Compound, Symmetry, Case, Method, Remark, Result
Ti3SiC2, P63/mmc, Co interstitial migration, r2SCAN meta-GGA, not checked against measurements, migration barrier within the (001) plane 0.36 eV; upper bound on the migration barrier for three-dimensional diffusion 5.94 eV; dissolution energy of Co at the rate-limiting saddle point (reference: bulk cobalt) 0.90 eV
"(0001) surface of wurtzite CoO bearing 5.7 bridging OH groups per square nanometre, representing cobalt native oxide", -, "inhibitor layer of acetic acid (bound by AcOH + OH* → C2H3O2* + H2O), 1.40 nm² cell", HSE06-D3(BJ)//r2SCAN+rVV10, r2SCAN+rVV10 missed its lab check on layers' densities and losses, reaction energy per additional molecule on increasing the coverage from 0 to 0.7 nm⁻² -0.99 eV; reaction energy per additional molecule on increasing the coverage from 0.7 to 1.4 nm⁻² -0.98 eV; reaction energy per additional molecule on increasing the coverage from 1.4 to 2.1 nm⁻² -0.97 eV; reaction energy per additional molecule on increasing the coverage from 2.1 to 2.8 nm⁻² -1.08 eV; reaction energy per additional molecule on increasing the coverage from 2.8 to 3.6 nm⁻² -0.98 eV; reaction energy per additional molecule on increasing the coverage from 3.6 to 4.3 nm⁻² -0.99 eV
3C-SiC, F-43m, "vacancy of Si, 3C polytype, charge -1, spin 3/2, about Td symmetry, nucleus: Si with 4 C at 1.88 to 1.89 Å, 3.58 Å from the atom with the most spin, mean of 6 alike", PBEsol on HSE06 geometries, the isotropic part lacks core polarization, Fermi-contact hyperfine coupling a for silicon-29 0.41 MHz; ²⁹Si anisotropic hyperfine parameter b (with A∥ = a + 2b) -0.12 MHz
"aluminum cluster containing 6 atoms, supported on iridium(111)", -, "lowest form found, unreacted with the surface", RPBE, the same calculation in r2SCAN+rVV10 missed its lab check, E_b/n relative to isolated adatoms (positive = attractive) 0.23 eV; energy per atom relative to the bulk metal -1.01 eV; binding energy per atom relative to free atoms (positive = bound) 4.17 eV; reaction energy for dissociation into adsorbed fragments of 4 and 2 atoms 0.66 eV; reaction energy for dissociation into adsorbed fragments of 3 and 3 atoms 0.35 eV
Cu(100) under 1.5% of biaxial tension, -, -, r2SCAN+rVV10, -, E_d − E_F (outermost-layer Cu atoms) -2.47 eV
aqueous equilibrium [CrO2F3]⁻ + HF ⇌ [CrOF4(OH)]⁻, -, -, r2SCAN-D4/SMD//B3LYP-D4 with 12 explicit outer waters, "not checked against measurements, and ωB97M-V/SMD's mean absolute error on binding constants is 1.8 log units; a relaxation didn't converge; a species often fell apart among outer waters", log K_eq at 25 °C -20.3
amorphous indium gallium zinc oxide with an atomic ratio of In:Ga:Zn = 1:3:2, -, "O atom (bonded to 3 Ga and 1 Zn; to 2 Ga and 1 Zn without the defect; 2.51 Å from the defect) at an O vacancy holding two H (charge 0; as two H on metals; the missing O was bonded to 2 Ga and 1 Zn; nearest metals Ga at 1.9 Å, Ga at 2.0 Å, Zn at 2.2 Å, Ga at 3.1 Å and Ga at 3.2 Å)", HSE06 on r2SCAN geometries, such values missed their lab check; a learned potential made the glass, C_Q(¹⁷O) -4.41 MHz
Ta(CH3O)3* → Ta(CH3O)2* + CH3O* on the N-terminated ε-TaN(10-11) surface, -, -, RPBE//rev-vdW-DF2, -, "forward barrier E_a,fwd, referenced to the adsorbed reactant 0.44 eV"